r²SCAN run on Au₂CsCl₂I in P2₁/m, #11 finished: mean distance from the Au site to its 7 nearest neighbours = 2.835 Å